hybrid DFT (HSE06) run on monoclinic Er2O7Si2 in C2/m finished: static permittivity = 8.3
r²SCAN+rVV10 run on monoclinic Al10O19Si2 in Pm finished: shear modulus = 70 GPa, Young's modulus = 177 GPa
r²SCAN, from the Fermi surface run on tetragonal Ir4Sc5Si10 in P4/mbm finished: mean plasma frequency = 2.83 eV
DFT (r2SCAN) run on MAB phase AlB2Mn2 in Cmmm, (010) face finished: work function = 3.99 eV